RuNi2Al3 (P-3m1), Ge incorporated on the Al sublattice (next to 6 Ni and 2 Ru), 1-in-18 replacement by BEEF-vdW => substitution energy 1.17 eV
Mg3PtPd2Zn3 (P-62m), Sn incorporated on the Zn sublattice, 1-in-9 replacement by PBEsol => substitution energy -0.09 eV
ordered BeHg0.5Zn0.5Te2 (P3m1), As incorporated on the Te sublattice (next to 1 Be and 3 Zn), 1-in-16 replacement by PBEsol => substitution energy 0.51 eV
Hf3Ge2 (P4/mbm), Mg substituting for Ge, 1 in 12 by optB88-vdW (remark: doubtful: it includes the strain energy of another functional's geometry) => substitution energy 2.51 eV
monoclinic indium vanadate (C2/m), Al incorporated on the In sublattice (site 1 of 2), 1-in-4 replacement by LDA (remark: doubtful: it includes the strain energy of another functional's geometry) => substitution energy -3.24 eV
MnRuNiAl (F-43m), Co incorporated on the Ru sublattice, 1-in-8 replacement by r2SCAN => substitution energy -0.10 eV
YPt3As (I4mm), Au incorporated on the Pt sublattice (8-fold site), 1-in-15 replacement by r2SCAN => substitution energy 0.98 eV
Ni2Ge (P63/mmc), Cd substituting for Ge, 1 in 12 by PET-OMat-S (machine-learned potential) => substitution energy 1.31 eV
Pd2InF8 (C2/m), O incorporated on the F sublattice (site 3 of 3), 1-in-24 replacement by BEEF-vdW (remark: doubtful: it includes the strain energy of another functional's geometry) => substitution energy 2.66 eV
Rh3CuGa4 (C2/m), Co incorporated on the Rh sublattice (12-fold site), 1-in-12 replacement by r2SCAN => substitution energy 1.12 eV
Co2NiAl (P4/mmm), Cd incorporated on the Al sublattice, 1-in-8 replacement by PET-OMat-S (machine-learned potential) => substitution energy 2.44 eV
LaNiAl (P2_1/c), Cd incorporated on the Al sublattice, 1-in-8 replacement by r²SCAN+SOC (remark: doubtful: it includes the strain energy of another functional's geometry) => substitution energy 0.82 eV